First-principles data

La₂Te₂S (space group No. 166) by r2SCAN+D4 => reciprocal of the direction-averaged inverse hole effective mass 1.306 mₑ
alpha-dibismuth tritelluride, uniaxially strained by +1.6% along [0001] by r2SCAN+D3(BJ) => reciprocal of the direction-averaged inverse hole effective mass 0.216 mₑ [experiment: unstrained Bi2Te3 (R-3m): hole mass 0.21 m_e (300 K)]
zinc blende SiSn, +1.5% biaxial strain parallel to (111) by r2SCAN => reciprocal of the direction-averaged inverse hole effective mass 0.098 mₑ, energy relative to the unstrained structure 5.529 meV atom⁻¹, mean in-plane stress σ∥ (positive = tensile) 2.124 GPa
AlGa₂In₃P₆ (space group No. 6), +6.75% [010]/[100] shear strain by PBEsol => reciprocal of the direction-averaged inverse hole effective mass 0.209 mₑ, energy relative to the unstrained structure 16.75 meV atom⁻¹, shear component of the stress tensor 3.506 GPa
SnC₂N₂Se₂ (space group No. 2) by MS1 => reciprocal of the direction-averaged inverse hole effective mass 0.638 mₑ
HgCdMg₂Te₄ (space group No. 82), -1.5% biaxial strain parallel to (001) by TASK => reciprocal of the direction-averaged inverse hole effective mass 0.395 mₑ
HfZrTiPtS8 (space group P2/m) by r2SCAN+rVV10 (remark: doubtful) => reciprocal of the direction-averaged inverse hole effective mass 0.395 mₑ
Zn₂Cd₂Se₃Te (space group No. 5), +1% biaxial strain parallel to (001) by r2SCAN => reciprocal of the direction-averaged inverse hole effective mass 0.239 mₑ, energy relative to the unstrained structure 1.078 meV atom⁻¹, mean in-plane stress σ∥ (positive = tensile) 0.726 GPa
Al₅GaP₄As₂ (space group No. 8), -2% biaxial strain parallel to (001) by r2SCAN+rVV10 => reciprocal of the direction-averaged inverse hole effective mass 0.388 mₑ
SeO2 (space group P212121) by r2SCAN+D3(BJ) (remark: doubtful) => reciprocal of the direction-averaged inverse hole effective mass 4.980 mₑ
ScCsH₂P₂O₈ (space group No. 14) by HSEsol+SOC (remark: doubtful) => reciprocal of the direction-averaged inverse hole effective mass 2.690 mₑ
CS₁₄ (space group No. 166) by rVV10 => reciprocal of the direction-averaged inverse hole effective mass 2.870 mₑ, median photon energy hν for optical transitions 4.679 eV
PdTe₂Br₆ (space group No. 2), pressure: 8 GPa by r2SCAN+D3(BJ) => reciprocal of the direction-averaged inverse hole effective mass 0.640 mₑ
Cs2H2SSe (space group P-1), at 1.5 GPa by r2SCAN+D4 => reciprocal of the direction-averaged inverse hole effective mass 0.848 mₑ
Sr₅N₂Se₂ (space group No. 12), pressure: 2 GPa by LDA => reciprocal of the direction-averaged inverse hole effective mass 1.354 mₑ
SrBa₃Si₂O₈ (space group No. 38) by r2SCAN => reciprocal of the direction-averaged inverse hole effective mass 1.846 mₑ